Computed values

| Formula | Symmetry | Functional | Remark | Maximum zone-center phonon frequency (no LO-TO splitting) [cm^-1] |
|---|---|---|---|---|
| barium lanthanum cadmium sulfide BaLa2CdS5 | I4/mcm | PET-OMat-S (machine-learned potential) | without LO-TO splitting | 359 |
| titanium tantalum tin sulfide TiTa2SnS8 | P2/m | rVV10 | without LO-TO splitting | 346 |
| beryllium mercury zinc telluride Be2Hg2ZnTe5 | I-4m2 | MACE-MPA-0 (machine-learned potential) | without LO-TO splitting | 478 |
| Ba2SrSb2 | P-3m1 | LDA | without LO-TO splitting | 125 |